DFT results

formula; system; theory; result
neutral Os atom interacting with a neutral Tl atom in vacuum; lowest electronic state found; scalar-relativistic r2SCAN; "ΔE from the lowest to the next-lowest electronic configuration found at R = 0.45 Å 0.78 eV; ΔE from the lowest to the next-lowest electronic configuration found at R = 1 Å 0.59 eV; ΔE from the lowest to the next-lowest electronic configuration found at R = 1.1 Å 0.03 eV; ΔE from the lowest to the next-lowest electronic configuration found at R = 1.2 Å 0.06 eV; ΔE from the lowest to the next-lowest electronic configuration found at R = 1.3 Å 0.10 eV; ΔE from the lowest to the next-lowest electronic configuration found at R = 1.4 Å 0.26 eV"
neutral Tc atom interacting with a neutral Re atom in vacuum; lowest electronic state found; scalar-relativistic r2SCAN; "ΔE from the lowest to the next-lowest electronic configuration found at R = 1.4 Å 0.18 eV; ΔE from the lowest to the next-lowest electronic configuration found at R = 1.5 Å 0.20 eV; ΔE from the lowest to the next-lowest electronic configuration found at R = 1.6 Å 0.03 eV; ΔE from the lowest to the next-lowest electronic configuration found at R = 1.8 Å 0.06 eV; ΔE from the lowest to the next-lowest electronic configuration found at R = 2 Å 0.14 eV"